Simulation summary

Compound & Case & Method & Remark & Segregation energy from its most stable site in bulk TiSi2 (negative if bound) (mean per solute atom) [eV] \\
\hline
C at the asymmetric 82° grain boundary (-1 3 -2)/(-1 0 1) in C54 TiSi2 & lowest arrangement found, 4.97 solute atoms per nm², with a the shortest axis and c the longest & RPBE & not checked against measurements & -1.30 \\